Within DFT-r2SCAN, the B–H complex (B_Si–H_i) in diamond cubic Si (charge 0, C3v symmetry, atom: the defect's H, with 1 B and 1 Si as neighbours) is found to have an on-site force constant (stiffest axis, with all other atoms held) of 14.5 eV/Å², an on-site force constant (middle axis, with all other atoms held) of 0.54 eV/Å², an on-site force constant (softest axis, with all other atoms held) of 0.53 eV/Å² and a harmonic zero-point energy with H less that with D of 49 meV.

An O self-interstitial (O_i) in m-HfO2 (charge 0, at a 3-fold site of O, C1 symmetry, atom: the defect's O, with 1 O and 3 Hf as neighbours) was studied in DFT-r2SCAN, where its on-site force constant (stiffest axis, with all other atoms held) equals 27.1 eV/Å², its on-site force constant (middle axis, with all other atoms held) equals 10.3 eV/Å² and its on-site force constant (softest axis, with all other atoms held) equals 4.78 eV/Å².

Within DFT-r2SCAN, the N–P complex (N_O–P_Si) in low quartz (SiO2) (charge 0, C1 symmetry, atom: the defect's N, with 1 P and 1 Si as neighbours) is found to have an on-site force constant (stiffest axis, with all other atoms held) of 82.0 eV/Å², an on-site force constant (middle axis, with all other atoms held) of 13.4 eV/Å² and an on-site force constant (softest axis, with all other atoms held) of 5.97 eV/Å².

The C–F complex (C_Si–F_C) in 4H-SiC (4H polytype, charge 0, Cs symmetry, atom: the defect's F, with 1 Si as neighbours) was studied in DFT-r2SCAN, where its on-site force constant (stiffest axis, with all other atoms held) equals 29.1 eV/Å², its on-site force constant (middle axis, with all other atoms held) equals 5.63 eV/Å² and its on-site force constant (softest axis, with all other atoms held) equals 3.31 eV/Å².

Within DFT-r2SCAN, N on the Si site (N_Si) in beta-Si3N4 (space group P6_3/m, #176) (charge -1, C1 symmetry, atom: the defect's N, with 2 N as neighbours) (remark: the defect has a further local mode, which wasn't calculated) is found to have an on-site force constant (stiffest axis, with all other atoms held) of 39.6 eV/Å², an on-site force constant (middle axis, with all other atoms held) of 31.4 eV/Å² and an on-site force constant (softest axis, with all other atoms held) of 11.2 eV/Å².